Calculated properties

Task: estimate the RPBE-D3(0) on r2SCAN+rVV10 geometries result for one CH4 molecule on suspended monolayer hexagonal BN with a 13-atom hole of the three rings around one B whose 9 rim atoms are each passivated by one H (remark: r2SCAN+rVV10 missed its lab check on the few such cases measured; partly strain, at r2SCAN+rVV10's lattice constant; only a gas that has settled in a well meets a barrier).
Answer: energy relative to the free gas (at the transition state for passing through) -0.179 eV

Task: estimate the RPBE-D3(0) on r2SCAN+rVV10 geometries result for one Ar atom on free-standing graphene with a four-atom hole (one C and its three neighbours) (remark: r2SCAN+rVV10 missed its lab check on the few such cases measured; partly strain, at r2SCAN+rVV10's lattice constant).
Answer: energy relative to the free gas (at the transition state for passing through) 5.87 eV

Task: estimate the HSE06-D3(BJ) on r2SCAN+rVV10 geometries result for one H2O molecule on freestanding 1H-MoS2 monolayer with a one-ring vacancy cluster of three Mo and three S atomic columns (remark: r2SCAN+rVV10 missed its lab check on the few such cases measured; the empty sheet may be in a higher spin state; the gas bonds to the opening on its way, and may stay there; the molecule can also react with the sheet; partly strain, at r2SCAN+rVV10's lattice constant; only a gas that has settled in a well meets a barrier).
Answer: energy relative to the free gas (at the transition state for passing through) -1.82 eV

Q: What does rev-vdW-DF2 on r2SCAN+rVV10 geometries give for one H2 molecule on free-standing graphene with a four-atom hole (one C and its three neighbours) (remark: r2SCAN+rVV10 missed its lab check on the few such cases measured; partly strain, at r2SCAN+rVV10's lattice constant)?
A: The energy relative to the free gas (at the transition state for passing through) is 1.15 eV and the barrier to pass through the sheet from its physisorption well is 1.20 eV.

Q: What does rev-vdW-DF2 on r2SCAN+rVV10 geometries give for one Ne atom on free-standing pristine monolayer InSe (remark: r2SCAN+rVV10 missed its lab check on the few such cases measured; partly strain, at r2SCAN+rVV10's lattice constant)?
A: The energy relative to the free gas (at the transition state for passing through) is 2.35 eV, the barrier to pass through the sheet from its physisorption well is 2.37 eV and the barrier from its well within the opening to the highest point of its way through is 1.41 eV.

Q: What does HSE06-D3(BJ) on r2SCAN+rVV10 geometries give for one He atom on isolated single-sheet h-BN with a divacancy defect (remark: r2SCAN+rVV10 missed its lab check on the few such cases measured; partly strain, at r2SCAN+rVV10's lattice constant)?
A: The energy relative to the free gas (at the transition state for passing through) is 1.50 eV and the barrier to pass through the sheet from its physisorption well is 1.51 eV.

Task: estimate the rev-vdW-DF2 on r2SCAN+rVV10 geometries result for an isolated Ne atom on a freestanding graphene monolayer with a single C vacancy defect (remark: r2SCAN+rVV10 missed its lab check on the few such cases measured; a lower path may be missing; partly strain, at r2SCAN+rVV10's lattice constant).
Answer: energy relative to the free gas (at the transition state for passing through) 6.65 eV and barrier to pass through the sheet from its physisorption well 6.68 eV